TlBiI<sub>4</sub> (space group C2/c, monoclinic) by r²SCAN+rVV10 => Tl 6s orbital occupancy per atom 2.0, normalized first moment of the occupied Tl 6s projected density of states about the VBM -4.08 eV, Tl 6p orbital occupancy per atom 1.0, Bi 6s orbital occupancy per atom 2.0, normalized first moment of the occupied Bi 6s projected density of states about the VBM -10.49 eV, Bi 6p orbital occupancy per atom 2.3
HfCoIn<sub>5</sub> (space group P4/mmm, tetragonal) by r2SCAN => In 5p orbital occupancy per atom 2.1, centroid of the occupied In 5p PDOS (E<sub>F</sub> = 0) -3.97 eV
YbSnF6 (space group R-3) by r2SCAN => Sn 5p orbital occupancy per atom 0.7, centroid of the occupied Sn 5p PDOS (E<sub>F</sub> = 0) -9.14 eV, F 2p orbital occupancy per atom 5.6, centroid of the occupied F 2p PDOS (E<sub>F</sub> = 0) -7.53 eV
Ti<sub>6</sub>N<sub>5</sub> (space group C2/m, monoclinic) by r2SCAN => Ti 3d orbital occupancy per atom 2.6, centroid of the occupied Ti 3d PDOS (E<sub>F</sub> = 0) -3.51 eV, N 2p orbital occupancy per atom 4.2, centroid of the occupied N 2p PDOS (E<sub>F</sub> = 0) -5.71 eV
HfZr<sub>3</sub>Bi<sub>4</sub> (space group Pmmn, orthorhombic) by r²SCAN+rVV10 => Hf 5d orbital occupancy per atom 3.0, centroid of the occupied Hf 5d PDOS (E<sub>F</sub> = 0) -1.95 eV, Zr 4d orbital occupancy per atom 3.1, centroid of the occupied Zr 4d PDOS (E<sub>F</sub> = 0) -1.83 eV, Bi 6s orbital occupancy per atom 1.7, centroid of the occupied Bi 6s PDOS (E<sub>F</sub> = 0) -11.14 eV
ZnScInSe<sub>3</sub> (space group P2<sub>1</sub>/m, monoclinic) by r²SCAN+rVV10 => Se 4p orbital occupancy per atom 4.8, normalized first moment of the occupied Se 4p projected density of states about the VBM -2.89 eV
hydroboracite (CaMgB<sub>6</sub>O<sub>8</sub>(OH)<sub>6</sub>·3H<sub>2</sub>O) by r2SCAN => H 1s orbital occupancy per atom 0.4, normalized first moment of the occupied H 1s projected density of states about the VBM -6.46 eV, B 2p orbital occupancy per atom 1.1, normalized first moment of the occupied B 2p projected density of states about the VBM -5.07 eV, O 2p orbital occupancy per atom 5.0, normalized first moment of the occupied O 2p projected density of states about the VBM -3.16 eV
La<sub>4</sub>BiNS<sub>2</sub> (space group Cmcm, orthorhombic) by r²SCAN+rVV10 => Bi 6p orbital occupancy per atom 3.8, centroid of the occupied Bi 6p PDOS (E<sub>F</sub> = 0) -2.13 eV, N 2p orbital occupancy per atom 3.8, centroid of the occupied N 2p PDOS (E<sub>F</sub> = 0) -2.95 eV, S 3p orbital occupancy per atom 4.5, centroid of the occupied S 3p PDOS (E<sub>F</sub> = 0) -4.57 eV
BaPuF<sub>6</sub> (space group R-3m, rhombohedral) by r²SCAN+U => F 2p orbital occupancy per atom 5.6, normalized first moment of the occupied F 2p projected density of states about the VBM -2.95 eV
La<sub>2</sub>RhZn (space group P2/m, monoclinic) by r2SCAN => La 5d orbital occupancy per atom 2.4, centroid of the occupied La 5d PDOS (E<sub>F</sub> = 0) -2.00 eV, La 4f orbital occupancy per atom 0.2, centroid of the occupied La 4f PDOS (E<sub>F</sub> = 0) -1.67 eV, Rh 4d orbital occupancy per atom 8.4, centroid of the occupied Rh 4d PDOS (E<sub>F</sub> = 0) -2.38 eV
Sr2NF (space group R3m) by r2SCAN => N 2p orbital occupancy per atom 4.9, normalized first moment of the occupied N 2p projected density of states about the VBM -0.36 eV, F 2p orbital occupancy per atom 5.8, normalized first moment of the occupied F 2p projected density of states about the VBM -5.79 eV
Y<sub>2</sub>ScSbO<sub>7</sub> (space group Imma, orthorhombic) by r2SCAN => Y 4d orbital occupancy per atom 1.1, normalized first moment of the occupied Y 4d projected density of states about the VBM -2.87 eV, Sc 3d orbital occupancy per atom 1.2, normalized first moment of the occupied Sc 3d projected density of states about the VBM -2.59 eV, Sb 5s orbital occupancy per atom 0.7, normalized first moment of the occupied Sb 5s projected density of states about the VBM -8.18 eV